Computed values

According to r2SCAN+rVV10, a neutral Ga-on-In antisite (4-fold site) in In2GaAlO6 (P1) (30-atom cell) has a theoretical widest band gap in the vicinity of the Fermi level of 2.135 eV and a theoretical gap between the highest occupied and lowest unoccupied levels of 2.135 eV. At the HSE06 level, monoclinic ordered CdS₀.₈Se₀.₂ (Cm) shows a theoretical widest band gap in the vicinity of the Fermi level of 1.694 eV and a theoretical gap between the highest occupied and lowest unoccupied levels of 1.694 eV. According to PW91, Ge replacing N (site 3 of 6) in trigonal Al₂Ga₃InN₆ (P3m1) (1 in 18) (remark: doubtful: the moment doesn't fit the electron count, so bands are partly filled on this k-mesh) has a theoretical widest band gap in the vicinity of the Fermi level of 0.425 eV and a theoretical gap between the highest occupied and lowest unoccupied levels of 0.000 eV. At the r²SCAN level, NaTaN2 (R-3m) shows a theoretical widest band gap in the vicinity of the Fermi level of 1.593 eV and a theoretical gap between the highest occupied and lowest unoccupied levels of 1.593 eV. According to HSE06, tetragonal HgCsF₃ (P4/mmm) (under -1.2% of biaxial strain in the (001) plane) has a theoretical widest band gap in the vicinity of the Fermi level of 2.341 eV and a theoretical gap between the highest occupied and lowest unoccupied levels of 2.341 eV. According to PBEsol, Mo replacing W (site 4 of 4) in trigonal ordered WS₀.₇₅Se₁.₂₅ (P3m1) (1 in 12) has a theoretical widest band gap in the vicinity of the Fermi level of 0.669 eV and a theoretical gap between the highest occupied and lowest unoccupied levels of 0.669 eV. At the HSE06@PBE level, a neutral Ga vacancy in GaAlN2 (Pmc21) (32-atom cell) shows a theoretical widest band gap in the vicinity of the Fermi level of 2.180 eV, a theoretical gap between the highest occupied and lowest unoccupied levels of 0.737 eV, a net spin magnetization integrated over the cell of 3 μB and a maximum local spin moment of 0.226 μB. At the RPBE level, Ga replacing Mg in trigonal ordered Mg₀.₅Zn₀.₅Se (P3m1) (5.56% Ga) shows a theoretical widest band gap in the vicinity of the Fermi level of 1.723 eV and a theoretical gap between the highest occupied and lowest unoccupied levels of 0.000 eV. According to HSE06@PBE, neutral interstitial Ta in monoclinic Ta₂LuLaO₈ (C2) (24-atom cell) has a theoretical widest band gap in the vicinity of the Fermi level of 3.516 eV, a theoretical gap between the highest occupied and lowest unoccupied levels of 0.948 eV, a net spin magnetization integrated over the cell of 1 μB and a maximum local spin moment of 0.333 μB. According to LDA, a neutral missing O atom (next to 6 Mg) in trigonal ZnMg₂O₃ (P-3m1) (under +1.2% of biaxial strain in the (0001) plane ({111} on the underlying cubic axes), 24-atom cell) has a theoretical widest band gap in the vicinity of the Fermi level of 1.217 eV and a theoretical gap between the highest occupied and lowest unoccupied levels of 1.128 eV. At the r²SCAN level, N replacing S in trigonal Sn₂MgSSe₂ (P-3m1) (1 in 4) shows a theoretical widest band gap in the vicinity of the Fermi level of 0.310 eV and a theoretical gap between the highest occupied and lowest unoccupied levels of 0.000 eV. Experiment gives InLiTe2 (I-42d) a band gap of 1.46 eV (chalcopyrite). At the LDA level, chalcopyrite InLiTe₂ shows a theoretical widest band gap in the vicinity of the Fermi level of 1.218 eV and a theoretical gap between the highest occupied and lowest unoccupied levels of 1.218 eV. At the HSE06@PBE level, trigonal Ga₃InTeSe₃ (P3m1) shows a theoretical widest band gap in the vicinity of the Fermi level of 0.828 eV and a theoretical gap between the highest occupied and lowest unoccupied levels of 0.828 eV. According to r²SCAN, a neutral missing Si atom in CrLiSi₂O₆ pyroxene (C2/c) (40-atom cell) has a theoretical widest band gap in the vicinity of the Fermi level of 0.754 eV and a theoretical gap between the highest occupied and lowest unoccupied levels of 0.281 eV. At the PBEsol level, Ge replacing P in monoclinic Al₃PSb₂ (Cm) (1 in 5) shows a theoretical widest band gap in the vicinity of the Fermi level of 0.799 eV and a theoretical gap between the highest occupied and lowest unoccupied levels of 0.000 eV. According to HSEsol, a neutral missing As atom in trigonal AlGa₂P₂As (P3m1) (24-atom cell) has a theoretical widest band gap in the vicinity of the Fermi level of 0.815 eV and a theoretical gap between the highest occupied and lowest unoccupied levels of 0.000 eV.